Calculated properties

Crystal	System	Method	Remark	Result
(0001)-oriented β-Si3N4 with surface concentrations of 6.0 × 10¹⁴ NH2/cm² and 6.0 × 10¹⁴ NH/cm²	surface N atom (bonded to 2 H and 2 Si; donating 2 H bonds to N; 1.4 Å below the adsorbate-free surface's top heavy atom) beside the adsorbed product of the step N-MoF5* + N2H4 → N-MoF4(NHNH2)* + HF (earlier: MoF6 binds at N-H and loses F as HF), adsorbed at a surface density of 0.67 × 10¹⁴ per cm²	HSE06 ΔSCF on r2SCAN+rVV10 geometries	its lab check passed, but had no case like this; the product may have lower forms	N 1s core-level binding energy (CLBE, from the surface's pre-adsorption vacuum level, aligned to one measured peak) 403.18 eV; N 1s BE shift from the substrate signal 2.75 eV
hydroxylated α-cristobalite SiO2(101) (single silanols, 4.9 OH/nm²)	N atom (in C9H23HfN3; bonded to 2 C and Hf) of the adsorbed product of the step O-Hf(NEtMe)3* + H → O-Hf(NEtMe)2(NMeCHMe)* + H2 (earlier: Hf(NEtMe)4 binds at O-H and loses NEtMe as HNEtMe), adsorbed at a surface density of 0.61 × 10¹⁴ per cm²	PBEsol ΔSCF on r2SCAN+rVV10 geometries	its lab check passed, but had no case like this; the product may have lower forms	N 1s core-level binding energy (CLBE, from the surface's pre-adsorption vacuum level, aligned to one measured peak) 402.83 eV
Mo(110) with half a monolayer of O adsorbed at three-fold hollows in a (2×1) pattern	N atom (bonded to 2 C and Sn, and to Mo of the surface; one of 2 alike) of intact adsorbed Sn(NMe2)4, adsorbed at a surface density of 0.89 × 10¹⁴ per cm²	r2SCAN ΔSCF on r2SCAN+rVV10 geometries	its lab check passed, but had no case like this	N 1s BE (vs. EF, one-point calibration to experiment) 398.41 eV
hydroxylated (-111) surface of monoclinic HfO2 with 2.3 terminal and 2.3 bridging OH groups per nm²	N atom (in C9H24HfN3; bonded to 2 C and Hf) of the adsorbed product of the step O-H* + Hf(NEtMe)4 → O-Hf(NEtMe)3* + HNEtMe, adsorbed at a surface density of 0.76 × 10¹⁴ per cm²	PBEsol ΔSCF on r2SCAN+rVV10 geometries	its lab check passed, but had no case like this; the product may have lower forms	N 1s core-level binding energy (CLBE, from the surface's pre-adsorption vacuum level, aligned to one measured peak) 402.73 eV
Al2O3(0001) (α phase, fluorinated, bridging F: 15.3 nm⁻²)	N atom (in NH; bonded to H, and to F and 2 Al of the surface) of reacted NH (turned into FHN (with F from the slab, on Al)), adsorbed at a surface density of 0.73 × 10¹⁴ per cm²	r2SCAN ΔSCF on r2SCAN+rVV10 geometries	its lab check passed, but had no case like this; other products may be lower	N 1s core-level binding energy (CLBE, from the surface's pre-adsorption vacuum level, aligned to one measured peak) 406.85 eV
bare Ru(0001)	N atom (in C8H24N4Ta; bonded to 2 C and Ta, and to Ru of the surface; N-C 1.46 to 1.47 Å, N-Ta 2.08 Å, N-surface Ru 2.25 Å) of reacted Ta(NMe2)5 (split into C8H24N4Ta (on Ru) and C2H6N (on Ru)), coverage 0.99 per nm²	RPBE ΔSCF on r2SCAN+rVV10 geometries	its lab check passed, but had no case like this; other products may be lower	N 1s BE (vs. EF, one-point calibration to experiment) 398.94 eV
TaN(100) (cubic, clean, distorted)	N atom (in N2; bonded to N) of reacted N2O (split into N2 (on Ta) and O (on Ta)), adsorbed at a surface density of 0.65 × 10¹⁴ per cm²	r2SCAN ΔSCF on r2SCAN+rVV10 geometries	its lab check passed, but had no case like this; the thin slab distorts; the surface is metastable, as it has a lower form; the slab is probably too thin, so it may be 0.4 eV off; other products may be lower	N 1s BE (vs. EF, one-point calibration to experiment) 399.19 eV; N 1s BE shift from the substrate signal 0.77 eV; initial-state N 1s chemical shift referenced to the substrate signal 1.35 eV; final-state relaxation term in BE(N 1s) − BE(substrate N 1s) -0.58 eV
Ir(111), with a quarter layer of O in fcc hollows (2×2)	N atom (bonded to 2 C and Sn, and to Ir of the surface; one of 2 alike) of intact adsorbed Sn(NMe2)4, coverage 0.98 per nm²	r2SCAN ΔSCF on r2SCAN+rVV10 geometries	its lab check passed, but had no case like this; partly dissociated, with a bond stretched by over 18%	N 1s BE (vs. EF, one-point calibration to experiment) 397.54 eV
clean RuAl(110) surface	N atom (bonded to H and 2 Si) of intact adsorbed SiMe3(NHSiMe3), adsorbed at a surface density of 1.00 × 10¹⁴ per cm²	PBEsol ΔSCF on r2SCAN+rVV10 geometries	its lab check passed, but had no case like this; at best metastable, as a reacted form is lower	N 1s BE (vs. EF, one-point calibration to experiment) 397.80 eV
bare GaN(10-10)	surface N atom (bonded to 3 Ga, and to Si of the adsorbate; 0.1 Å above the adsorbate-free surface's top heavy atom) beside reacted SiH2Cl2 (split into ClH2Si (on Ga and N) and Cl (on Ga)), coverage 1.01 per nm²	PBEsol ΔSCF on r2SCAN+rVV10 geometries	its lab check passed, but had no case like this; other products may be lower	N 1s core-level binding energy (CLBE, from the surface's pre-adsorption vacuum level, aligned to one measured peak) 402.81 eV; N 1s BE shift from the substrate signal 0.73 eV
Si(100)-(2×1) with the dangling bond of every dimer atom saturated by one Cl	N atom (in C8H24N4Zr; bonded to 2 C and Zr, and to Si of the surface) of reacted Zr(NMe2)4 (split into C6H18ClN3Zr (with Cl from the slab, with no bond to the surface) and C2H6N (on Si)), adsorbed at a surface density of 0.85 × 10¹⁴ per cm²	r2SCAN ΔSCF on r2SCAN+rVV10 geometries	its lab check passed, but had no case like this; other products may be lower	N 1s core-level binding energy (CLBE, from the surface's pre-adsorption vacuum level, aligned to one measured peak) 404.02 eV
bare amorphous InGaZnO4	N atom (bonded to 2 C and Si, and to Ga of the surface; one of 2 alike) of intact adsorbed SiH(NMe2)3, coverage 0.86 per nm²	HSE06 ΔSCF on r2SCAN+rVV10 geometries	its lab check passed, but had no case like this; one small patch, and a learned potential made the glass; at best metastable, as a reacted form is lower; a bond of the surface opens	N 1s core-level binding energy (CLBE, from the surface's pre-adsorption vacuum level, aligned to one measured peak) 405.17 eV
clean AlN(10-10) surface	surface N atom (bonded to 3 Al, and to Si of the adsorbate; 0.1 Å above the adsorbate-free surface's top heavy atom) beside reacted SiH(NMe2)3 (split into C4H13N2Si (on Al and N) and C2H6N (on Al)), adsorbed at a surface density of 1.08 × 10¹⁴ per cm²	PBEsol ΔSCF on r2SCAN+rVV10 geometries	its lab check passed, but had no case like this; other products may be lower	N 1s core-level binding energy (CLBE, from the surface's pre-adsorption vacuum level, aligned to one measured peak) 402.14 eV; N 1s BE shift from the substrate signal 0.78 eV
bare TiN(100)	surface N atom (bonded to 5 Ti, and to Si of the adsorbate; level with the adsorbate-free surface's top heavy atom) beside intact adsorbed SiH4, coverage 0.86 per nm²	RPBE ΔSCF on r2SCAN+rVV10 geometries	its lab check passed, but had no case like this	N 1s BE (vs. EF, one-point calibration to experiment) 397.48 eV; N 1s BE shift from the substrate signal 0.26 eV